{"formula": "Si13F42", "sg": "Pm", "xc": "r2SCAN with independent particles and HSE06's gap, at long wavelengths", "static birefringence Δn (IPA)": 0.130, "n(0) (IPA)": 1.33}
{"formula": "CsVTeO6", "sg": "Ima2", "case": "temperature: 300", "xc": "Boltzmann equation in PET-MAD, on a structure that the potential relaxed and DFT didn't", "coherence fraction κC/κL at 300 K (MLIP, BTE) [%]": 13.20, "fractional four-phonon scattering rate Γ4/Γ_tot of heat-carrying phonons at 300 K from the Boltzmann transport equation (BTE) using an ML interatomic potential [%]": 6.7, "thermal-conductivity-weighted median phonon mean free path at 300 K from the BTE with a machine-learning interatomic potential [nm]": 10.1, "κph(300 K) along a from Boltzmann transport with a machine-learned force field [W/(m·K)]": 4.08, "lattice thermal conductivity along the b axis at 300 K from the Boltzmann transport equation with a machine-learning potential [W/(m·K)]": 3.67, "lattice thermal conductivity along [001] at 300 K obtained by solving the BTE with MLIP force constants [W/(m·K)]": 2.56}
{"formula": "TlBi3Te2I6", "sg": "C2", "xc": "r2SCAN+rVV10", "compression modulus [GPa]": 12}
{"formula": "SrCu2O4", "sg": "Fmmm", "xc": "r2SCAN+U", "enthalpy of formation [eV atom⁻¹]": -1.42}
{"formula": "MgO", "sg": "P63/mmc", "case": "temperature: 300", "xc": "r2SCAN", "lattice thermal conductivity along the most conductive direction at 300 K (BTE, r2SCAN) [W/(m·K)]": 27.77, "κL (avg., isotopically pure, 300 K, r2SCAN-BTE) [W/(m·K)]": 28.20, "four-phonon contribution to the total scattering rate of heat-carrying phonons at 300 K (BTE, r2SCAN) [%]": 10.2, "κ-weighted median phonon MFP (r2SCAN, BTE, 300 K) [nm]": 17.5, "lattice contribution to the thermal conductivity along a at 300 K (Boltzmann transport, r2SCAN functional) [W/(m·K)]": 27.77, "κ_lat,b (300 K, BTE, r2SCAN) [W/(m·K)]": 27.77, "expt.": "MgO (Fm-3m): thermal conductivity 34.3 W/(m K) (298 K)"}
{"formula": "Ba4Sr3LaPt2", "sg": "C2", "xc": "r2SCAN", "cell volume per atom [Å^3/atom]": 48.4}
{"formula": "scandium zirconate (Sc4Zr3O12)", "sg": "P-1", "xc": "Boltzmann equation in the hybrid HSE06", "relative coherence contribution to the lattice thermal conductivity at 300 K (BTE, HSE06) [%]": 28.76, "anisotropy factor κ_lat(max)/κ_lat(min) at T = 300 K from the BTE with the HSE06 hybrid functional": 1.29, "κL along the lowest-κL direction (HSE06, 300 K) [W/(m·K)]": 3.10, "mean relative phonon linewidth at 300 K (BTE, HSE06) [%]": 3.54, "direction-averaged lattice thermal conductivity κ_lat at 300 K from the HSE06 phonon BTE [W/(m·K)]": 3.45}
{"formula": "Si2B3O6N", "sg": "R32", "xc": "GW (G0W0 from r2SCAN)", "calculated band gap [eV]": 8.22}
{"formula": "InSbTe", "sg": "Pnma", "xc": "rev-vdW-DF2", "net magnetic moment μ [μ_B/atom]": 0.00}
{"formula": "Pd6ThO8", "sg": "Fm-3m", "case": "gap: HSE06, wavelength: 248, period: 100, width: 30, height: 150", "xc": "r2SCAN with the gap of HSE06, with independent particles", "film refractive index at 248 nm": 1.80, "film extinction coefficient at 248 nm": 1.41}
{"formula": "NaYSnTe3", "sg": "C2/m", "case": "temperature: 600, bands: hse06, carriers: holes, doping: 19", "xc": "strained cells' stresses (r2SCAN+rVV10)", "input longitudinal modulus for the AMSET calculation [GPa]": 71}
{"formula": "Cm2Fe3Ge", "sg": "R-3m", "xc": "r2SCAN", "compression modulus [GPa]": 93}
{"formula": "LaGa2AlN4", "sg": "P3_121", "xc": "r2SCAN", "high-frequency dielectric constant ε∞": 6.09, "lowest optical phonon frequency at Γ [1/cm]": 75, "maximum zone-center phonon frequency with LO-TO splitting [1/cm]": 781, "mean polar phonon frequency [1/cm]": 244}
{"formula": "wolframite-type scandium tantalate", "xc": "r2SCAN", "lattice contribution to the thermal conductivity along a at 300 K (Boltzmann transport, r2SCAN functional) [W/(m·K)]": 9.72, "κ_lat,b (300 K, BTE, r2SCAN) [W/(m·K)]": 6.74, "κph ∥ c (300 K, BTE, r2SCAN) [W/(m·K)]": 11.86, "κ-weighted median phonon MFP (r2SCAN, BTE, 300 K) [nm]": 41.7, "κL (avg., isotopically pure, 300 K, r2SCAN-BTE) [W/(m·K)]": 9.45, "four-phonon contribution to the total scattering rate of heat-carrying phonons at 300 K (BTE, r2SCAN) [%]": 3.3}
{"formula": "BaCa3Sc2Ta2O12", "sg": "Pn-3", "xc": "r2SCAN", "net magnetic moment μ [μ_B/atom]": 0.00}
{"formula": "TcN", "sg": "F-43m", "xc": "HSE06+D3", "enthalpy of formation [eV atom⁻¹]": 0.15}